- KRbSe₅ in Cm, neutral interstitial Rb (Rbᵢ), 28-atom cell: DFT-r2SCAN largest shift of a host atom 2.592 Å
- scheelite-type WBaO₄: HISS calculated widest gap near the Fermi level 7.119 eV, calculated gap between filled and empty levels 7.119 eV
- HfNb2N in P4/nmm, (100) surface, 8.1 Å film: PET-MAD-S 1.6 (machine-learned potential) surface energy 2.65 J/m2
- Ta2WCo5 in Pmmm: PET-OMat-S (machine-learned potential) volume 12.9 Å³/atom
- MgAg2InF7 in Imma, Ti substituting for In, 1 in 4: DFT-HSE06 (remark: doubtful: it includes the strain energy of another functional's geometry) substitution energy -3.96 eV
- ordered Ba₀.₅Ca₀.₅S (112̄0) in P6₃/mmc, 8.3 Å film: DFT-HSE06 surface energy 0.65 J/m2
- InGeS₃ in P3̄1m: HISS calculated band gap 2.48 eV
- Sr₂RaS₃ in P3̄m1: DFT-HSE06 calculated band gap 3.28 eV